AsLa2Te (space group R-3m), neutral V_As center, 28-atom cell, μ_i = μ_i(pure element) by r2SCAN meta-GGA -> formation energy 4.59 eV
Ca5Ag2Al (space group Fmmm), neutral Al vacancy, 32-atom cell, from the pure elements by r²SCAN+SOC (remark: doubtful: it includes the strain energy of another functional's geometry) -> formation energy 1.13 eV
Co4PdSe8 (space group I-4m2), neutral Co vacancy, 26-atom cell, from the pure elements by HSE06 hybrid DFT (remark: doubtful: it includes the strain energy of another functional's geometry) -> formation energy 2.51 eV
NV2Zn (space group P63/mmc), neutral Vac_V center, 32-atom cell, μ_i = μ_i(pure element) by PET-OMat-S (machine-learned potential) -> formation energy 1.80 eV
CTAS (Al3Ca3O14Si2Ta), neutral V_Ca center, 46-atom cell, μ_i = μ_i(pure element) by DFT (PBEsol) -> formation energy 10.60 eV
CuMo2Ti3 (space group P4/mmm), neutral Cu_Mo center, 24-atom cell, μ_i = μ_i(pure element) by PET-OMat-S (machine-learned potential) -> formation energy -0.15 eV
S10Sn3Zr2 (space group P-3m1), neutral V_Sn center (site 1 of 2), 45-atom cell, μ_i = μ_i(pure element) by DFT-LDA (remark: doubtful: it includes the strain energy of another functional's geometry) -> formation energy 3.19 eV
Ti5Pd3 (space group P4/mmm), neutral Pd vacancy (site 2 of 2), 32-atom cell, Ti-rich by DFT-LDA (remark: doubtful: it includes the strain energy of another functional's geometry) -> formation energy 1.57 eV
BW3 (space group Cmcm), neutral H_i center, in the boron-rich limit, using a cell of 24 atoms by BEEF-vdW (remark: doubtful: it includes the strain energy of another functional's geometry) -> formation energy 0.35 eV
As3Rh6SiSr (space group P-6m2), neutral V_Rh center (12-fold site), 33-atom cell, μ_i = μ_i(pure element) by r2SCAN meta-GGA -> formation energy 1.47 eV
Cd5PbSe6 (space group R3), neutral V_Cd center (site 2 of 3), 24-atom cell, μ_i = μ_i(pure element) by optB86b-vdW (remark: doubtful: it includes the strain energy of another functional's geometry) -> formation energy 2.02 eV
F6NaPdTl2 (space group I4/mmm), neutral Pd_i center, 30-atom cell, μ_i = μ_i(pure element) by HSE06 hybrid DFT (remark: doubtful: it includes the strain energy of another functional's geometry) -> formation energy 0.66 eV
Al3GaN3P (space group Cm), neutral O_i center, 32-atom cell, μ_i = μ_i(pure element) by DFT (PBEsol) -> formation energy -1.34 eV
Ag7Sn (space group Fm-3m), neutral Ag_i center, in the tin-rich limit, using a cell of 32 atoms by BEEF-vdW (remark: doubtful: it includes the strain energy of another functional's geometry) -> formation energy 4.03 eV
CdS3SeZn3 (space group P3m1), neutral Zn_Cd center (next to 1 S and 3 Se), 48-atom cell, μ_i = μ_i(pure element) by PET-OMat-S (machine-learned potential) -> formation energy -0.51 eV
Al3CuNi (space group R3m), neutral Cu_Ni center, 35-atom cell, μ_i = μ_i(pure element) by PET-OMat-S (machine-learned potential) -> formation energy 0.55 eV